Calculated properties

compound & system & functional & remark & binding energy (positive if bound) relative to 3 separate atoms of interstitial H 4.3 Å into the β-Ga2O3 (Fermi level at mid-gap of β-Ga2O3) [eV] & binding energy (positive if bound) relative to 3 separate atoms of interstitial H 4.3 Å into the β-Ga2O3 (Fermi level at the CBM of β-Ga2O3) [eV] \\
\hline
a Ga vacancy with added 3 H near the interface of amorphous Al2O3 on β-Ga2O3(-201) & 2.3 Å into the β-Ga2O3 from interface 1 & DFT (r2SCAN) & one site in one model; not checked against measurements & 5.35 & 5.35 \\